According to r2SCAN, the Rh(111)/Si-terminated 3C-SiC(111) coincidence interface containing Ti (energetically preferred site, 0.75 nm² of interface per solute atom, 4:3 surface cells matched at 30°, mismatch strain of 0.7% and 0.7% taken up by SiC) (remark: an idealized interface, with no sites tried inside the SiC) has a shortest Ti-Rh distance from the solute of 2.62 angstrom, a net Bader charge of the Ti solute of 1.55 e, an on-site moment of the Ti solute by Hirshfeld population analysis of 0.00 μB and a V$_{Vor}$(Ti solute) of 13.6 Å3.

According to r2SCAN, Ti at the fcc Rh Σ5 (210)[001] symmetric tilt GB (site of lowest segregation energy, one solute atom per 0.81 nm²) has a shortest Ti-Rh distance from the solute of 2.55 angstrom, a net Bader charge of the Ti solute of 1.55 e and a V$_{Vor}$(Ti solute) of 13.7 Å3.